{"compound": "one Au atom on free-standing pristine monolayer GaSe", "method": "HSE06+rVV10 on r²SCAN+rVV10 geometries", "remark": "the same calculation in r2SCAN+rVV10 missed its lab check", "−ΔE_ads at the most stable site, relative to the free atom [eV]": 1.37}
{"compound": "amorphous MoO3 with 4.1 OH per nm² (a model of molybdenum's native oxide)", "system": "reaction MoCl5 → MoCl4* + Cl* at a full inhibitor layer of butanethiol (bound by BuSH + OH* → C4H9S* + H2O; 4.1 per nm²), less one molecule per cell,, 1.46 nm² cell, gas at 10 Pa", "method": "transition-state theory on r²SCAN+rVV10", "remark": "not checked against measurements; a product has no bond to the surface, and might desorb; a structure isn't fully relaxed; a surface atom is drawn up, over an unknown barrier; from a constrained structure, not a true saddle; may be too low, as electrons probably enter the slab's coarsely sampled conduction band; one patch of a glass that a learned potential made; the product can fall back, so it assumes a further step that takes 1 s; with estimated vibrations", "log10 of the net rate per site in s⁻¹ at 250 °C, ignoring competing reactions": -1.4, "log10 of the net rate per site in s⁻¹ at 400 °C, ignoring competing reactions": -3.4, "log10 of the net rate per site in s⁻¹ at 550 °C, ignoring competing reactions": -5.3}
{"compound": "reaction Ni(PF3)4(g) + SiH3CH3(g) → NiSi(s) + 4 PF3(g) + H2(g) + CH4(g)", "method": "ωB97M-V with measured sublimation enthalpies and rev-vdW-DF2's formation energy of the solid", "remark": "this method missed its lab check", "ΔH_rxn(298 K) [eV]": -0.34}
{"compound": "BH2OH(ads) → BHOH(ads) + H(ads) on the Mo(111) surface", "method": "optB88-vdW//rev-vdW-DF2", "remark": "not checked against measurements", "ΔrE for separately adsorbed species [eV]": -0.19}
{"compound": "L21 Ni2HfAl", "system": "geometry optimized at the r²SCAN level", "method": "DFT-HSE06", "Sharvin conductance per unit area through the (001) plane [×10¹⁵ S/m²]": 0.659, "Sharvin conductance per unit area through the (110) plane [×10¹⁵ S/m²]": 0.749, "Sharvin conductance per unit area through the (111) plane [×10¹⁵ S/m²]": 0.805}
{"compound": "bare, unpassivated (110) RuAl", "system": "surface Ru atom (bonded to 6 Al and 4 Ru, and to Br of the adsorbate; 0.1 Å above the adsorbate-free surface's top heavy atom; one of 2 alike) beside intact adsorbed SiBr4, areal coverage of 1.00 per square nanometer", "method": "RPBE ΔSCF on r²SCAN+rVV10 geometries", "remark": "its lab check passed, but had no case like this; its calibration, in a metal, may not carry over; at best metastable, as a reacted form is lower", "Ru 3d5/2 XPS peak position on a Fermi-referenced binding-energy scale calibrated with one measured line [eV]": 278.72}
{"compound": "wurtzite BeO with 50% Mg on the cation sublattice", "system": "unstressed, disorder represented by a single Be24Mg24O48 quasirandom cell", "method": "r²SCAN+rVV10", "effective coordination number of beryllium": 3.8, "mean bond distance of Be to its bonded neighbours [Å]": 1.660, "effective coordination number of magnesium": 4.2, "mean bond distance of Mg to its bonded neighbours [Å]": 1.963, "effective coordination number of oxygen": 3.2, "mean bond distance of O to its bonded neighbours [Å]": 1.744}
{"compound": "pristine (100) surface of TiN", "system": "reaction [C2HN3]H* + RuO4 → [C2HN3]ORuO2(OH)* at a full inhibitor layer of 1,2,4-triazole (bound by triazole → C2H2N3* + ½ H2; 5.6 per nm²), cell footprint 1.78 nm²", "method": "rev-vdW-DF2//r²SCAN+rVV10", "remark": "not checked against measurements", "ΔE‡ relative to the separated reactants [eV]": 1.14, "activation energy Ea referenced to the adsorbed state [eV]": 1.53, "ΔE_rxn (separated reactants → adsorbed products) [eV]": -1.51}
{"compound": "Si(001)-(2×1):H with non-rebonded SB steps", "system": "reaction SiH2(g) + H* → SiH3* (insertion in a surface bond) at a surface Si atom at a step's edge, cell cross-section 4.73 nm² parallel to the surface", "method": "RPBE//r²SCAN+rVV10", "remark": "not checked against measurements; a structure isn't fully relaxed", "binding energy before reaction (negative if bound) [eV]": -0.56, "reaction energy ΔE, separated reactants → product [eV]": -2.16}
{"compound": "rutile GeO2", "space_group": "P42/mnm", "system": "Si on Ge's site", "method": "DFT-r2SCAN", "Si–O nearest-neighbour bond length for charge +1 [Å]": 1.76, "displacement of Si from the lattice site in charge state +1 [Å]": 0.10}
{"compound": "hydroxyl-covered hexagonal La2O3(0001) bearing 10.0 OH groups per square nanometer", "system": "surface O atom (bonded to 4 La; 3.4 Å below the adsorbate-free surface's top heavy atom) beside the adsorbed product of the step O-H* + MoO2Cl2 → O-MoO2Cl* + HCl, areal coverage of 0.83 per square nanometer", "method": "HSE06 ΔSCF on r²SCAN+rVV10 geometries", "remark": "its lab check passed, but had no case like this; one of several forms of this termination; the surface is metastable, as it has a lower form; the substrate's O line converged slowly; the product may have lower forms; a little less sure, as it converged slowly", "oxygen 1s core-electron binding energy shift (ΔCEBE) from the same level in the substrate [eV]": -0.60}
{"compound": "bare Ru(0001)", "system": "isopropoxodimethylaluminium adsorbed on a full inhibitor layer of acetic acid (bound by AcOH → C2H3O2* + ½ H2; 7.6 per nm²), less one molecule per cell,, 1.57 nm² cell", "method": "r²SCAN+rVV10", "remark": "the inhibitors move aside, over an unknown barrier", "shortest C–Ru distance between the molecule and the surface (C in the molecule, Ru in the surface) [Å]": 2.41, "d_min(Al_molecule–O_inhibitor) [Å]": 1.78, "precursor Al height above the top non-hydrogen atom of the undisturbed layer [Å]": -0.2, "net molecular charge in the adsorbed state (Bader partitioning) [e]": 0.35}